cesium silver lead bromide Cs2AgPbBr6 in No. 87; SevenNet-0 (machine-learned potential); volume per atom 38 A^3/atom
ZnGeO3 in No. 62, magnesium-on-germanium substitution, 1 in every 8 substituted; r²SCAN+D3(BJ); M_tot per cell 2 Bohr magnetons; maximum local spin moment 0.171 Bohr magnetons
MgGa5 in R32; r2SCAN (remark: doubtful); DOS near E_F (about ±0.4 eV) 0.329 states/eV per atom
LaTa2Ru3 intermetallic in No. 123, (110) surface plane, 8.9 Å slab; HSEsol+SOC; DOS near E_F (about ±0.2 eV) 0.707 states/eV per atom